Computed values

## PbHg3TeSe3 (space group Cm), on the lattice of CdHg3TeSe3
r²SCAN results
remark: without LO-TO splitting
top zone-centre optical mode: 182 cm-1

## HfMn₃Ti₂V₆ (space group Immm), -3.6% biaxial strain in (001), no Poisson relaxation
GGA-PBEsol results
N(E) within ~0.4 eV of EF: 0.966 states/eV per atom
E_strain: 51.05 meV atom⁻¹
mean in-plane stress σ∥ (positive = tensile): -18.62 GPa

## CdMgO₂ (space group R-3m), biaxially strained by +0.8% in the (0001) plane
GLLB-SC results
calculated minimum direct band gap: 3.588 eV

## Ge₂MoTi₂ (space group C2/m)
HSE06 results
N(E) within ~0.2 eV of EF: 0.436 states/eV per atom

## SeSn₂Te₄Zn₃ (space group R-3m)
rVV10 results
remark: doubtful
N(E) within ~0.2 eV of EF: 0.245 states/eV per atom

## Al₃B₂Ga₂P₇ (space group R3m)
PET-OMat-S (machine-learned potential) results
lowest optical-branch frequency at the BZ center (negative for an imaginary mode): 51.60 cm-1

## AlAs₄GaInV (space group Pm), +1.6% uniaxial deformation along [100]
r2SCAN0 results
net magnetic moment μ: 0.25 μB per atom

## WSi3O8 (space group Immm)
HSE12 results
calculated minimum direct band gap: 2.030 eV

## BaP₂Rh₂ (space group I4/mmm)
LDA results
remark: without LO-TO splitting
top zone-centre optical mode: 392 cm-1

## nickel orthosilicate (space group Fd-3m), biaxially strained by +0.8% in the (110) plane
r²SCAN results
net magnetic moment μ: 0.57 μB per atom

## AlSiTa₄ (space group I422)
PET-MAD-S 1.6 (machine-learned potential) results
volume: 16.5 Å³ per atom

## AlCTiW (space group P-3m1)
PET-MAD-S 1.6 (machine-learned potential) results
volume: 13.6 Å³ per atom

## Hf₃InTi (space group Imm2)
HSE06 results
calculated VBM–CBM gap: 0.00 eV

## Ba₆MgO₈Zn (space group R32)
EV93 results
conduction-band effective mass: 0.69 m_0

## KNa2SbS2Se2 (space group Fmm2)
MN15-L results
calculated VBM–CBM gap: 2.50 eV

## AuGaSe₂ (space group P4₂/m)
MGGAC results
calculated VBM–CBM gap: 3.08 eV

## HgZnTe2 (space group P-4m2)
HSE06 results
volume: 32.1 Å³ per atom

## CuAg2C3N3S3 (space group Cm), +3.6% biaxial strain in the (001) plane, other dimensions held
LDA results
calculated minimum direct band gap: 2.052 eV

## chalcopyrite beryllium silicon nitride
PBEsol on HSE06 bands + SOC results
remark: doubtful
one-third of the trace of the electron mobility tensor at room temperature: 1337 cm2/V·s
μn (∥ c, T = 300 K): 779.6 cm2/V·s
300 K electron mobility averaged within the strain plane: 1198 cm2/V·s

## silicon monotelluride (space group P6₃/mmc)
r2SCAN+rVV10 results
calculated VBM–CBM gap: 0.00 eV
measured: SiTe (amorphous): optical gap = 1.24 eV (mobility edge to mobility edge transition, pump-probe reflectivity)

## LaO₆Sr₂Ta (space group R-3), using the Ca₂LaTaO₆ cell parameters
HSE06 results
calculated minimum direct band gap: 5.739 eV

## Ba₄MgTe₅ (space group I4/mmm)
rSCAN results
calculated minimum direct band gap: 1.577 eV

## Cs₂KNb₂O₈Y (space group P3m1)
GGA-PBEsol results
arithmetic mean of the Voigt and Reuss shear moduli: 24.30 GPa
E_VRH: 61.34 GPa
maximum phonon frequency at Γ (simulation cell): 879.0 cm-1
polycrystalline Poisson's ratio ν (Hill average): 0.262
isotropic aggregate VP: 4.149 km/s
polycrystalline shear wave velocity: 2.355 km/s

## Mg4Zn3CdIn4 (space group P-43m)
HSE06 results
volume: 23.0 Å³ per atom